| compound | space group | theory | remark | result | experimental value |
|---|---|---|---|---|---|
| tetragonal Lu2Be2GeO7 | No. 113 | DFT-HSE06 | - | calculated minimum direct band gap 6.19 eV | - |
| C2N2Se | Cmce | DFT-HSE06 | - | calculated minimum direct band gap 4.84 eV | - |
| corundum-type In2O3 | - | DFT-HSE06 | - | calculated minimum direct band gap 2.74 eV; calculated band-gap energy (incl. SOC) 2.74 eV | optical gap = 3.7 eV (corundum (α)); In2O3 (Ia-3): band gap = 2.7 eV |
| monoclinic Rb2ZrTe3 | No. 14 | DFT-HSE06 | - | calculated minimum direct band gap 0.87 eV; calculated band-gap energy (incl. SOC) 0.77 eV | - |
| orthorhombic SrNb2O4 | No. 57 | DFT-HSE06 | - | calculated minimum direct band gap 2.20 eV; calculated band-gap energy (incl. SOC) 1.86 eV; volumetric mass density 6.05 g/cc; energy relative to competing phases -49 meV/atom | - |
| Ba3AlP3 | Cmce | DFT-HSE06 | - | calculated minimum direct band gap 1.39 eV; calculated band-gap energy (incl. SOC) 1.34 eV | - |
| triclinic Pb3P4O13 | No. 2 | DFT-HSE06 | - | calculated minimum direct band gap 5.49 eV; calculated band-gap energy (incl. SOC) 4.99 eV; volumetric mass density 5.56 g/cc; energy relative to competing phases 3 meV/atom | - |
| tetragonal LiLuF4 | - | DFT-HSE06 | - | calculated minimum direct band gap 10.12 eV; calculated band-gap energy (incl. SOC) 10.02 eV | band gap = 10.4 eV (scheelite, single crystal) |
| calcite LuBO3 | - | DFT-r2SCAN | - | calculated minimum direct band gap 6.08 eV | - |
| Dy2Zr2O7 pyrochlore | - | DFT-HSE06 | 4f levels left out | calculated minimum direct band gap 4.35 eV; calculated band-gap energy (incl. SOC) 4.30 eV | - |
| orthorhombic PbS | No. 63 | HSE06+D3 | - | calculated minimum direct band gap 1.61 eV; volumetric mass density 8.08 g/cc; energy relative to competing phases 15 meV/atom | PbS (galena, Fm-3m): density = 7.58 g/cm³ (298 K, approximate); PbS (rocksalt, Fm-3m): smallest direct gap = 0.41 eV (300 K) |
| monoclinic CaLaCrTiO6 | No. 7 | DFT-HSE06 | - | calculated minimum direct band gap 3.85 eV | - |
| trigonal ordered Mg0.2Zn0.8Se | No. 156 | DFT-HSE06 | - | calculated minimum direct band gap 2.51 eV | - |
| SrLaMgTaO6 | Pc | DFT-HSE06 | - | calculated minimum direct band gap 5.82 eV; calculated band-gap energy (incl. SOC) 5.77 eV | - |
| monoclinic Ga2O3 | - | DFT-HSE06 | - | calculated minimum direct band gap 4.20 eV; calculated band-gap energy (incl. SOC) 4.18 eV | smallest direct gap = 4.9 eV (β, ARPES), band gap = 5.0 eV (β) |
| rhombohedral Ca3UO6 | No. 148 | DFT-HSE06 | - | calculated minimum direct band gap 4.24 eV; calculated band-gap energy (incl. SOC) 3.87 eV; volumetric mass density 4.96 g/cc; energy relative to competing phases -48 meV/atom | - |